## ordered LiMg0.5Cd0.5Bi (space group P-4m2)
r²SCAN results
lattice constant a: 4.823 Å
unit cell dimension c: 6.807 Å

## ordered Mg0.2Hg0.8Te (space group R3m)
r²SCAN results
lattice constant a: 4.640 Å
unit cell dimension c: 56.58 Å
ρ_calc: 6.917 g/cc
average nearest-neighbor distance ⟨dNN⟩: 2.832 Å
shortest interatomic distance: 2.807 Å